First-principles data

Calculations on the etch step (*O)2Si(CH3)2 + HF(g) + H2O(g) → (*O)SiF(CH3)2 + *OH + H2O(g) (HF breaking the Si-O back bond, with H2O as the proton's relay) on amorphous SiO2 with 4.1 Si-CH3 per nm² (at the Si that starts bonded to O at 1.64, O at 1.65, C at 1.84 and C at 1.85 Å, whose 1.65 Å bond breaks, 1.45 nm² cell) with rev-vdW-DF2//r2SCAN+rVV10 (remark: not checked against measurements; may include the release of crowding strain; one patch of a glass that a learned potential made; one site of one small amorphous model) yield a relative energy of the separated products (separated reactants = 0) of -0.69 eV and a reaction energy ΔE$_{r}$ (free reactants to adsorbed products, desorption excluded) of -0.83 eV.

With ωB97M-V/SMD//B3LYP-D4 with 12 explicit outer waters, we obtain for the aqueous equilibrium [TeO(OH)5]⁻ + C6H8O7 ⇌ [Te(C6H5O7)(OH)4]⁻ + 2 H2O (ligand, in any protonation state: citrate) (remark: not checked against measurements, and ωB97M-V/SMD's mean absolute error on binding constants is 1.8 log units) a log K value for the reaction at 25 °C of 1.4 and a standard Gibbs free energy of reaction at 25 °C of -8.2 kJ mol⁻¹.

Calculations on a free-standing (010) film of 12 cation layers cut from polar orthorhombic (Pca21) Hf0.5Zr0.5O2 (polar axis c, Hf and Zr in alternate planes, bare) with r2SCAN+rVV10 (remark: not checked against measurements) yield a ⟨q$_{Bader}$⟩ of cations in cation layer 1 (surface layer = 1, average of both faces) of 2.58 e, a ⟨q$_{Bader}$⟩ of cations in cation layer 2 (surface layer = 1, average of both faces) of 2.66 e, a ⟨q$_{Bader}$⟩ of cations in cation layer 3 (surface layer = 1, average of both faces) of 2.67 e, a ⟨q$_{Bader}$⟩ of cations in cation layer 4 (surface layer = 1, average of both faces) of 2.67 e, a ⟨q$_{Bader}$⟩ of cations in cation layer 5 (surface layer = 1, average of both faces) of 2.67 e and a ⟨q$_{Bader}$⟩ of cations in cation layer 6 (surface layer = 1, average of both faces) of 2.67 e.

Calculations on AlMe2Cl adsorbed on Si(100)-(2×1), with one Cl on each dimer atom (coverage 0.85 per nm², intact) with CCSD(T)-corrected RPA+rSE//r2SCAN+rVV10 (remark: not checked against measurements; counts from the monomer, though the vapour can be largely dimers; at best metastable, as a reacted form is lower in r2SCAN+rVV10) yield an E$_{ads}$ (negative for stable adsorption) of -0.39 eV.